Simulation summary

HSE run on MgPt₂Al in P4/mmm, No. 123 (remark: doubtful: it includes the strain energy of another functional's geometry) finished: enthalpy of formation = -1.12 eV atom⁻¹
r²SCAN run on Ti₄SiC₂ in Cmcm, No. 63 finished: enthalpy of formation = -0.92 eV atom⁻¹
GGA-PBEsol run on Sc₂IrCo in Fm-3m, No. 225 finished: enthalpy of formation = -0.71 eV atom⁻¹
GGA-PBEsol run on SrPtGa₃ in I4mm, No. 107 finished: enthalpy of formation = -0.68 eV atom⁻¹
MACE-MPA-0 (machine-learned potential) run on PrAlH₆ in R-3m, No. 166 finished: enthalpy of formation = -0.37 eV atom⁻¹
PET-OMat-S (machine-learned potential) run on Ti₃Sb in I4/mcm, No. 140 finished: enthalpy of formation = -0.32 eV atom⁻¹
r²SCAN+SOC run on TaWN in P4/nmm, No. 129 finished: enthalpy of formation = -0.82 eV atom⁻¹
r²SCAN run on Pd2AuCu2 in C2/m finished: enthalpy of formation = -0.12 eV atom⁻¹
PET-MAD-S 1.6 (machine-learned potential) run on RbLiPbCl6 in P312 finished: enthalpy of formation = -1.48 eV atom⁻¹
MACE-MPA-0 (machine-learned potential) run on Ti₂SnPtSe₈ in C2/m, No. 12 (remark: doubtful: it includes the strain energy of another functional's geometry) finished: enthalpy of formation = -0.68 eV atom⁻¹
BEEF-vdW run on LaAuZn₂Si in Imm2, No. 44 (remark: doubtful: it includes the strain energy of another functional's geometry) finished: enthalpy of formation = -0.51 eV atom⁻¹
mBEEF run on Ru₂Ni in Cmcm, No. 63 (remark: doubtful: it includes the strain energy of another functional's geometry) finished: enthalpy of formation = 0.07 eV atom⁻¹
PET-OMat-S (machine-learned potential) run on AgHg₂GaS₄ in I-42m, No. 121 finished: enthalpy of formation = -0.32 eV atom⁻¹
r²SCAN+D3(BJ) run on Nb₂V₂S₅Te₃ in Pm, No. 6 finished: enthalpy of formation = -0.90 eV atom⁻¹
HSE run on Mo₂Pd₁₀CuAg₃ in Amm2, No. 38 (remark: doubtful: it includes the strain energy of another functional's geometry) finished: enthalpy of formation = -0.08 eV atom⁻¹
HSE run on Ta₃NbV in C2/m, No. 12 finished: enthalpy of formation = 0.04 eV atom⁻¹
TM run on TaNiGe in Pnma, No. 62 (remark: doubtful: it includes the strain energy of another functional's geometry) finished: enthalpy of formation = -0.55 eV atom⁻¹
GGA-PBEsol run on Sr₆NiPt in P312, No. 149 finished: enthalpy of formation = -0.24 eV atom⁻¹
AM05 run on CaY2InN in P4/mmm (remark: doubtful: it includes the strain energy of another functional's geometry) finished: enthalpy of formation = -1.07 eV atom⁻¹
r²SCAN+rVV10 run on Pd₅Al₆ in C2/m, No. 12 (remark: doubtful: it includes the strain energy of another functional's geometry) finished: enthalpy of formation = -0.83 eV atom⁻¹
TPSS run on Mg₃PdAl₃Sn₂ in P-62m, No. 189 (remark: doubtful: it includes the strain energy of another functional's geometry) finished: enthalpy of formation = -0.27 eV atom⁻¹
GGA-PBEsol run on Ru3Co3Ni2Al4 in P2/m finished: enthalpy of formation = -0.32 eV atom⁻¹
r²SCAN run on RbMgIrCl₆ in P312, No. 149 finished: enthalpy of formation = -1.55 eV atom⁻¹
AM05 run on Be₄Sn₄P₄Bi₃Sb in P1, No. 1 (remark: doubtful: it includes the strain energy of another functional's geometry) finished: enthalpy of formation = 0.01 eV atom⁻¹